the 180° domain wall on (010) in polar orthorhombic (Pca21) HfO2, with the tetragonal pattern reversed and the polar layers in register, which is locally Pbca, at -1% biaxial strain across the polar axis by GGA-PBEsol (remark: not checked against measurements; a lower form on the path isn't counted) => domain wall formation energy (DWE) -49.7 mJ/m², wall-migration energy barrier for a single step of the entire wall, with O moving across the cation plane 222.7 mJ/m²
alpha-cristobalite SiO2 (101) surface, single silanol coverage 4.9 /nm², reaction O-MoCl4* + SiH4 → O-MoHCl3* + SiH3Cl (ligand swap with a co-reactant; following O-H* + MoCl5 → O-MoCl4* + HCl; the grafted Mo is bonded to one O of the surface), slab model with a 1.63 nm² lateral cell by r2SCAN+rVV10 => zero-point correction to Ea from the adsorbed state 0.01 eV, change in the transition-state energy on including ZPE, versus separated reactants 0.07 eV, zero-point energy correction to the adsorption energy before reaction 0.06 eV, zero-point correction to ΔE_rxn, from the separated reactants to the separated products 0.04 eV
gaseous Ru(allyl)(CO)3⁻, anion of: (allyl)tricarbonylruthenium by ωB97M-V//ωB97X-D3(BJ) => ground-state spin multiplicity (2S + 1) 1
amorphous InGaZnO4 quenched at 3 K/ps, O atom (bonded to 3 In and 1 Ga; to 2 In and 1 Ga without the defect; 2.57 Å from the defect) at interstitial H (charge -1; as a hydroxyl; nearest metals Ga at 2.4 Å, Zn at 2.5 Å, Zn at 2.6 Å, In at 2.7 Å and In at 2.8 Å) by r²SCAN (remark: such values missed their lab check; a learned potential made the glass; metals trap two of the electrons, and in HSE06 such forms are almost never as stable as charge +1; includes a lasting rearrangement of the glass) => ¹⁷O quadrupole coupling C_Q (eQV_zz/h) 3.79 MHz, ηQ 0.83